Simulation summary

BaLaO2Cl in P4mm by r2SCAN (remark: doubtful: two programs disagree under PBEsol) -> harmonic average of the effective mass of holes over crystal directions 4.282 m_0
ordered Cd0.75Zn0.25Te0.25S0.75 in Pmm2 by r2SCAN (remark: doubtful) -> harmonic average of the effective mass of holes over crystal directions 0.308 m_0
CaAl2SiGeO8 in P3 by SCAN+rVV10 (remark: doubtful) -> harmonic average of the effective mass of holes over crystal directions 5.387 m_0
HgSc2SeTe3 in P1 by r2SCAN -> harmonic average of the effective mass of holes over crystal directions 1.668 m_0
Ag2Ga2TeS3 in C2 by MS-PBEl -> harmonic average of the effective mass of holes over crystal directions 0.346 m_0
BaTeWO6 in P3 by LDA (remark: doubtful) -> harmonic average of the effective mass of holes over crystal directions 2.974 m_0
Cd5ZnSe3STe2 in Cm by r2SCAN -> harmonic average of the effective mass of holes over crystal directions 0.282 m_0, maximum zone-centre phonon frequency ω_max of the modelled cell 259.2 1/cm, ΔE_mix vs. Cm Cd5ZnSe4Te2 and Cm Cd5ZnS4Te2 1.164 meV atom⁻¹
RbScGeBr6 in P312 by LDA (remark: doubtful) -> harmonic average of the effective mass of holes over crystal directions 4.975 m_0
Ga5AlP4As2 in P3m1 by MS-PBEl -> harmonic average of the effective mass of holes over crystal directions 0.226 m_0
ordered MgAu2Se1.5S2.5 in P1 by PBEsol (remark: doubtful) -> harmonic average of the effective mass of holes over crystal directions 1.045 m_0
ordered Cd0.2Hg0.2Zn0.6S in R3m by r2SCAN -> harmonic average of the effective mass of holes over crystal directions 0.478 m_0
AgZnAlSe3 in Cm by LDA -> harmonic average of the effective mass of holes over crystal directions 0.815 m_0
In2GaAl3P6 in P3m1 by r2SCAN -> harmonic average of the effective mass of holes over crystal directions 0.352 m_0
ordered Cd0.6Mg0.4S0.8Te0.2 in R3m by TM -> harmonic average of the effective mass of holes over crystal directions 0.483 m_0
Sn3SSe5 in P3m1 by rVV10 (remark: doubtful: the gap is so narrow that the bands may be inverted) -> harmonic average of the effective mass of holes over crystal directions 0.561 m_0
InB4NP4 in R3m by PBEsol -> harmonic average of the effective mass of holes over crystal directions 0.418 m_0
RbCsMgBrCl3 in I4mm by TASK (remark: doubtful) -> harmonic average of the effective mass of holes over crystal directions 4.013 m_0
Ba3Ca2Bi2O2 in P-4m2 by PBEsol -> harmonic average of the effective mass of holes over crystal directions 0.156 m_0
Ag2AuGaF6 in C2/m by MGGAC -> harmonic average of the effective mass of holes over crystal directions 2.578 m_0
Ba2SrO3 in Cmcm by LDA (remark: doubtful) -> harmonic average of the effective mass of holes over crystal directions 1.125 m_0
BaTaNO2 in P4mm by SCAN (remark: doubtful) -> harmonic average of the effective mass of holes over crystal directions 1.415 m_0
ScGaAl2N4 in Pmm2 by PBEsol (remark: doubtful) -> harmonic average of the effective mass of holes over crystal directions 0.904 m_0
K4Pd2S5O in Cm by r2SCAN -> harmonic average of the effective mass of holes over crystal directions 1.849 m_0, maximum zone-centre phonon frequency ω_max of the modelled cell 369.1 1/cm, ΔE_mix vs. C2/m K2PdO3 and C2/m K2PdS3 36.57 meV atom⁻¹
LiYSSe in R3m by r2SCAN -> harmonic average of the effective mass of holes over crystal directions 0.847 m_0
InGa4AlSb6 in P3m1 by TASK -> harmonic average of the effective mass of holes over crystal directions 0.130 m_0
LuTaS4 in P2/c by r2SCAN -> harmonic average of the effective mass of holes over crystal directions 0.474 m_0
NaInS2 in P-3m1 by TASK -> harmonic average of the effective mass of holes over crystal directions 0.761 m_0
Cu2SiSe2Te in Imm2 by r2SCAN -> harmonic average of the effective mass of holes over crystal directions 0.225 m_0
RbGaBr3 in C2/m by LDA -> harmonic average of the effective mass of holes over crystal directions 1.865 m_0
rubidium zinc chloride in I4/mmm by vdW-DF-cx (remark: doubtful) -> harmonic average of the effective mass of holes over crystal directions 1.346 m_0
Ca2ThTe3S in Amm2 by r2SCAN (remark: doubtful) -> harmonic average of the effective mass of holes over crystal directions 1.515 m_0
ordered Cs0.5Rb0.5VN2 in F-43m by SCAN (remark: doubtful) -> harmonic average of the effective mass of holes over crystal directions 0.281 m_0